Computed values

crystal & case & functional & remark & result \\
\hline
acetylacetone (enol) adsorbed on Ru(0001), with a quarter layer of O in hcp hollows (2×2) & molecularly adsorbed at 0.99 per nm² & rev-vdW-DF2 & not checked against measurements & E$_{ads}$ (negative for stable adsorption) -1.06 eV \\
SO$_{2}$Cl$_{2}$ adsorbate on the (101) surface of α-cristobalite SiO$_{2}$ with a single silanol coverage of 4.9 per nm² & molecularly adsorbed at 0.61 per nm² & rev-vdW-DF2//r²SCAN+rVV10 & the same calculation in r2SCAN+rVV10 missed its lab check & E$_{ads}$ (negative for stable adsorption) -0.40 eV \\
SiH3Cl adsorbed on fluorinated monoclinic HfO2(-111), with 18.3 F per nm² & coverage 0.76 per nm², intact & RPBE-D3//r²SCAN+rVV10 & not checked against measurements; the surface is metastable, as it has a lower form & E$_{ads}$ (negative for stable adsorption) -0.24 eV \\
clean p(2×2) Si(100) with tilted (buckled) surface dimers and adsorbed GeCl$_{4}$ & molecularly adsorbed at 0.85 per nm² & ωB97M-V//r²SCAN+rVV10 & the same calculation in r2SCAN+rVV10 missed its lab check; at best metastable, as a reacted form is lower in r2SCAN+rVV10 & E$_{ads}$ (negative for stable adsorption) -0.59 eV \\
EtCOOH adsorbed on TiN(111), with a full layer of O in the places of the next N & molecularly adsorbed at 1.08 per nm² & vdW-DF2 & not checked against measurements; an idealized termination; at best metastable, as a reacted form is lower in r2SCAN+rVV10; a bond of the surface opens & E$_{ads}$ (negative for stable adsorption) -1.25 eV \\
amorphous Al$_{2}$O$_{3}$ with 7.2 F per nm², with adsorbed H$_{2}$S & molecularly adsorbed at 0.90 per nm² & RPA+rSE@PBEsol//r²SCAN+rVV10 & not checked against measurements; one small patch, and a learned potential made the glass; the surface is metastable, as it has a lower form; a bond of the surface opens & E$_{ads}$ (negative for stable adsorption) -0.87 eV \\
CO adsorbed on bare MgO(100) & coverage 0.71 per nm², intact & r²SCAN+rVV10 & - & E$_{ads}$ (negative for stable adsorption) -0.31 eV \\
RhCl(PF3)2 adsorbed on Rh(111) precovered with 6.4 Cl per nm² & 1.57 nm² cell & rev-vdW-DF2 & this method missed its lab check on clean surfaces & adsorption energy (negative values indicate binding) -1.91 eV \\
HI adsorbed on the (111) facet of CoSi$_{2}$ with Si as the terminating layer & - & r²SCAN+rVV10//rev-vdW-DF2 & the same calculation in rev-vdW-DF2 missed its lab check; some starts fell apart, so it may be short-lived & adsorption energy (negative values indicate binding) -0.28 eV \\
enol-Hacac/W(110) (clean surface) & molecularly adsorbed at 0.88 per nm² & r²SCAN+rVV10 & this method missed its lab check & E$_{ads}$ (negative for stable adsorption) -3.12 eV \\
Ta(NtBu)(NEtMe)3 adsorbed on bare Cu(111) & coverage 0.67 per nm², intact & rev-vdW-DF2 & the same calculation in r2SCAN+rVV10 missed its lab check & E$_{ads}$ (negative for stable adsorption) -1.43 eV \\
NO adsorbed on bare Mo(110) & coverage 0.89 per nm², intact & rev-vdW-DF2 & the same calculation in r2SCAN+rVV10 missed its lab check & E$_{ads}$ (negative for stable adsorption) -3.83 eV \\
hydroxylated monoclinic ZrO$_{2}$(-111) (4.5 bridging OH per nm²) with adsorbed AsH$_{3}$ & molecularly adsorbed at 0.75 per nm² & RPBE-D3//r²SCAN+rVV10 & not checked against measurements & E$_{ads}$ (negative for stable adsorption) -0.47 eV \\
ClF$_{3}$ on fluorinated wurtzite ZnO(10-10) with 11.9 F/nm² & molecularly adsorbed at 0.75 per nm² & RPBE-D3//r²SCAN+rVV10 & not checked against measurements; the surface is metastable, as it has a lower form; at best metastable, as a reacted form is lower in r2SCAN+rVV10 & E$_{ads}$ (negative for stable adsorption) -0.31 eV \\
adsorbed N$_{2}$O on hydroxylated anatase-TiO$_{2}$(001), 4.7 terminal OH/nm² & molecularly adsorbed at 0.78 per nm² & HSE06-D3//r²SCAN+rVV10 & not checked against measurements; the real surface's reconstruction is left out & E$_{ads}$ (negative for stable adsorption) -0.35 eV \\
MoO$_{2}$Cl$_{2}$ adsorption on diamond(100)-(2 × 1) with both dimer atoms each bearing one H & molecularly adsorbed at 0.99 per nm² & RPBE-D3//r²SCAN+rVV10 & not checked against measurements & E$_{ads}$ (negative for stable adsorption) -0.38 eV \\